DFT-LDA run on TiPtSe4 (P2/m), at 8 GPa (remark: doubtful) finished: density of states within about 0.2 eV of the Fermi level = 0.326 states/eV per atom
r2SCAN meta-GGA run on La2SbO2 (I4/mmm) finished: density of states within about 0.2 eV of the Fermi level = 0.168 states/eV per atom
r2SCAN meta-GGA run on CoRu (R-3m), on the lattice of CoFe finished: density of states within about 0.2 eV of the Fermi level = 1.111 states/eV per atom, mean Fermi velocity = 4.810 10⁵ m/s, spin polarisation near the Fermi level = -20.56 %, largest spin moment on one atom = 1.302 μB
GGA-PBE run on monoclinic CoGe, +1.6% biaxial strain in the (001) plane finished: density of states within about 0.2 eV of the Fermi level = 0.569 states/eV per atom
GGA-PBEsol run on PtCoCuAl (P4mm) finished: density of states within about 0.2 eV of the Fermi level = 0.846 states/eV per atom, mean Fermi velocity = 2.576 10⁵ m/s, spin polarisation near the Fermi level = -46.53 %, largest spin moment on one atom = 1.022 μB
GGA-PBEsol run on Zr3C2 (P63/mmc) finished: density of states within about 0.2 eV of the Fermi level = 0.249 states/eV per atom
TPSS run on HfZr (P-6m2) finished: density of states within about 0.2 eV of the Fermi level = 0.916 states/eV per atom, mean Fermi velocity = 3.350 10⁵ m/s
LAK run on TiTaN2 (P4/mmm) finished: density of states within about 0.2 eV of the Fermi level = 0.449 states/eV per atom, mean Fermi velocity = 8.085 10⁵ m/s